Computed values

A Hf atom (in C4H13HfN2; bonded to H and 2 N, and to 2 O of the surface) of the adsorbed product of the step O-Hf(NMe2)3* → O-HfH(NMe2)2* + MeN=CH2 (earlier: Hf(NMe2)4 binds at O-H and loses NMe2 as HNMe2) on hydroxylated monoclinic HfO2(-111), with 2.3 terminal OH and 2.3 bridging OH per nm² (coverage 0.76 per nm²) was studied in HSE06 ΔSCF on r2SCAN+rVV10 geometries (remark: its lab check passed, but had no case like this; the product may have lower forms; less sure for a transition metal in a compound), where its Hf 4f7/2 relative binding energy (substrate line set to zero) equals -0.75 eV. A Hf atom (in C9H23HfN2O; bonded to O and 2 N, and to 2 O of the surface) of the adsorbed product of the step O-Hf(NEtMe)3* + iPrOH → O-Hf(NEtMe)2(OiPr)* + HNEtMe (earlier: Hf(NEtMe)4 binds at O-H and loses NEtMe as HNEtMe) on (101)-oriented α-cristobalite SiO2 with a single-silanol surface concentration of 4.9 × 10¹⁴ cm⁻² (surface coverage 0.61 nm⁻²) was studied in PBEsol ΔSCF on r2SCAN+rVV10 geometries (remark: not checked against measurements; the product may have lower forms; less sure for a transition metal in a compound), where its Hf 4f7/2 binding energy shift relative to Hf bonded to 4 N in gas-phase Hf(NEtMe)4 equals 0.93 eV. A Hf atom (bonded to 4 I) of gaseous hafnium tetraiodide (HfI4) (isolated gas-phase molecule) was studied in PBEsol ΔSCF on r2SCAN+rVV10 geometries (remark: its lab check passed, but lacked some of these elements; less sure for a transition metal in a compound), where its Hf 4f7/2 binding energy shift relative to Hf bonded to 4 Cl in gas-phase HfCl4 equals -0.93 eV. Within PBEsol ΔSCF on r2SCAN+rVV10 geometries, a Hf atom (in C9H17HfN2; bonded to 2 N and 5 C, and to N of the surface) of the adsorbed product of the step HfCp(NMe2)3 → Hf(C5H5)(NMe2)2* + NMe2* on clean (100) surface of TiN (surface coverage 0.86 nm⁻²) (remark: not checked against measurements; the program warned about the relaxation's electronic state; the product may have lower forms; less sure for a transition metal in a compound) is found to have a core-level Hf 4f7/2 binding-energy shift (relative to Hf bonded to 3 N and 5 C in gaseous HfCp(NMe2)3, after adding the adsorbate-free surface's work function) of -1.90 eV. A Hf atom (in C6H18HfN3; bonded to 3 N, and to Si of the surface) of the adsorbed product of the step Si-H* + Hf(NMe2)4 → Si-Hf(NMe2)3* + HNMe2 on 4H-SiC(0001) slab with one H atom bonded to each top-layer Si atom (surface coverage 1.02 nm⁻²) was studied in PBEsol ΔSCF on r2SCAN+rVV10 geometries (remark: not checked against measurements; the product may have lower forms; less sure for a transition metal in a compound), where its change in hafnium 4f7/2 binding energy from Hf bound to 4 N in tetrakis(dimethylamino)hafnium gas equals 0.44 eV. A Hf atom (in HfI3; bonded to 3 I, and to 3 O of the surface) of reacted HfI4 (split into HfI3 (on Al and O) and I (on Al)) on bare α-Al2O3(0001) (coverage 0.73 per nm²) was studied in PBEsol ΔSCF on r2SCAN+rVV10 geometries (remark: not checked against measurements; other products may be lower; less sure, as electrons probably drifted into a level that the hole pulls down; less sure for a transition metal in a compound), where its Hf 4f7/2 binding energy shift relative to Hf bonded to 4 I in gas-phase HfI4 equals -0.58 eV. A Hf atom (in C4H12HfO4; bonded to 4 O, and to F of the surface) of reacted Hf(OMe)4 (turned into C4H12FHfO4 (with F from the slab, on Si)) on β-Si3N4(0001) with 6.0 F and 6.0 NH per nm² (surface coverage 0.67 nm⁻²) was studied in r2SCAN ΔSCF on r2SCAN+rVV10 geometries (remark: not checked against measurements; other products may be lower; less sure for a transition metal in a compound), where its core-level Hf 4f7/2 binding-energy shift (relative to Hf bonded to 4 O in gaseous Hf(OMe)4) equals -0.12 eV, its initial-state part of the Hf 4f7/2 shift (relative to Hf bonded to 4 O in gaseous Hf(OMe)4) equals 0.68 eV and its final-state (screening) part of the Hf 4f7/2 shift (relative to Hf bonded to 4 O in gaseous Hf(OMe)4) equals -0.80 eV. A Hf atom (bonded to 4 Cl, and to 2 O of the surface) of intact adsorbed HfCl4 on dimerized Si(100) (2×1) fully covered by OH/H pairs, one per dimer, with the OH groups in line along one side of the row (surface coverage 0.85 nm⁻²) was studied in HSE06 ΔSCF on r2SCAN+rVV10 geometries (remark: not checked against measurements; less sure, as electrons probably drifted into a level that the hole pulls down; less sure for a transition metal in a compound), where its Hf 4f7/2 binding energy shift relative to Hf bonded to 4 Cl in gas-phase HfCl4 equals -2.51 eV.